First-principles data

crystal	space group	method	modulus of rigidity (G) [GPa]	Young's modulus E [GPa]
N4 Rb1 Ti3	R-3m	DFT-r2SCAN	112	279
H2Si2C2O	P-3m1	r2SCAN+rVV10	55	131
Rb2Zn2ZrSeS4	Cmcm	DFT-r2SCAN	19	48
AlGeTe	R-3m	r2SCAN+D4	20	48